First-principles data

When the band of the symmetric C-H stretch of CH3 bonded to C (mixed with the symmetric C-H stretch of CH2 bonded to two C; one mode per cell) at the reacting site after the step O-H* + Si(nPr)Cl3 → O-Si(nPr)Cl2* + HCl on α-cristobalite SiO₂(101) surface with 4.9 single silanol groups per nm² (1.6 nm² cell) is calculated with r²SCAN+rVV10 (remark: such values missed their lab check in r2SCAN+rVV10; the product may have lower forms), the harmonic wavenumber is 3010 cm-1, the anharmonic wavenumber (Morse estimate) is 2882 cm-1 and the harmonic wavenumber with D in place of H is 2163 cm-1.

We ran ωB97M-V/C-PCM//B3LYP-D4 on the H₃O⁺-promoted hydrolysis of the Si–N bond of the Si3N4 model cluster SiH(OH)₂-NHSiH₃ in water (3 further explicit waters, etchant at 1 mol/L, associative path) (remark: this method missed its lab check; the change with temperature is unreliable; the vibrations don't confirm a saddle; ωB97M-V's Si-N barriers are far below those from measured etch rates) and found that its log10 of the Eyring rate per bond in s⁻¹ (80 °C, 1 mol/L of etchant) is 6.7 and its log10 of the Eyring rate per bond in s⁻¹ (160 °C, 1 mol/L of etchant) is 6.1.

When polar o-ZrO₂ with 9.38% of the cations replaced by Ge (stress-free, one quasi-random Zr29Ge3O64 cell, uniform polarization reversal with the polar and spacer layers swapping roles) is calculated with PBEsol (remark: the same calculation in r2SCAN+rVV10 missed its lab check; the polar phase is strongly distorted; real films switch at far lower fields), the intrinsic coercive field from the path's steepest slope (forward) is 4.9 MV/cm and the intrinsic coercive field from the path's steepest slope (backward) is 5.1 MV/cm.

When the C₆H₆* → c-[CCHCHCHCHCH]* + H* step on the Ru(0001) slab is calculated with optB88-vdW//rev-vdW-DF2 (remark: not checked against measurements), the reaction energy (each species adsorbed separately) is 0.35 eV.

We ran transition-state theory on optB88-vdW//r²SCAN+rVV10 on the reaction [C2H6N]* + HfCl4 → Cl* + [C2H6N]HfCl3 at a full inhibitor layer of (dimethylamino)trimethylsilane (bound by SiMe3(NMe2) → SiC3H9* + C2H6N*; 1.3 per nm²) on clean (001) surface of C54-TiSi₂ (1.57 nm² cell, gas at 10 Pa) (remark: not checked against measurements; from a constrained structure, not a true saddle; the slab has a lower form; the top may be a constrained point on the way into the layer; with estimated vibrations) and found that its log10 of the net rate per site in s⁻¹, ignoring competing reactions (150 °C) is 1.1, its log10 of the net rate per site in s⁻¹, ignoring competing reactions (250 °C) is 3.9 and its log10 of the net rate per site in s⁻¹, ignoring competing reactions (350 °C) is 3.7.

When Cu migration by the vacancy mechanism in Ti2N (P42/mnm) (on Ti's site, paired with a vacancy of Ti) is calculated with r²SCAN (remark: not checked against measurements; activation energies built on it missed their lab check), the migration barrier (in all three dimensions) is 2.35 eV and the top of the highest hop in which the guest moves (above the lowest guest-vacancy pair) is 0.59 eV.

We ran r²SCAN on Ti segregated at the Σ9 (114)[11̄0] symmetric tilt grain boundary in bcc Mo (one solute atom per 0.84 nm²) (remark: not checked against measurements) and found that its free-surface segregation energy from a substitutional site in bulk Mo (negative if bound) (solute at its most stable site on either fracture surface) is -0.14 eV.

We ran HSE06 ΔSCF on r²SCAN+rVV10 geometries on a C atom (bonded to 2 H, C and P) of intact adsorbed BuPO3H2 on monoclinic HfO₂(1̄11) hydroxylated to 2.3 bridged and 2.3 terminal OH groups/nm² (coverage 0.76 per nm²) (remark: not checked against measurements; at best metastable, as a reacted form is lower) and found that its core-level C 1s binding-energy shift (relative to C bonded to 2 H, C and P in gaseous BuPO3H2) is -0.63 eV.

When the gas-phase dissociative ionization e⁻ + HfClBr2 → HfClBr + Br⁺ + 2 e⁻ is calculated with CCSD(T)//ωB97X-D3(BJ) (remark: not checked against measurements), the thermochemical threshold energy at 0 K is 16.09 eV.

When substitutional defect Sb_S in an unsupported 1T-HfS₂ sheet one monolayer thick is calculated with dielectric-dependent range-separated hybrid r²SCAN (remark: such values missed their lab check), the transition level above valence band (0/-1) is 1.86 eV, the transition level below conduction band (0/-1) is 1.20 eV and the transition level relative to the vacuum level (0/-1) is -5.64 eV.

When antipolar orthorhombic (Pbca) ZrO2 with Ce on 6.25% of the cation sites (clamped to the polar phase's (001) plane at +1% biaxial strain, in its own lowest orientation, one quasi-random Zr30Ce2O64 cell) is calculated with r²SCAN+rVV10 (remark: not checked against measurements), the energy relative to the polar Pca21 film is -11.2 meV per formula unit.

We ran r²SCAN+rVV10//rev-vdW-DF2 on the reaction Al(CH3)2* + CoCl2* → Al(CH3)2Cl* + CoCl* on Al/Co-terminated CoAl(110) (remark: this method puts whole depositions too far uphill; the energy of spin polarization is rev-vdW-DF2's; the program warned about an electronic state; the slab's lower magnetic state isn't used) and found that its reaction energy (each species adsorbed separately) is -0.16 eV.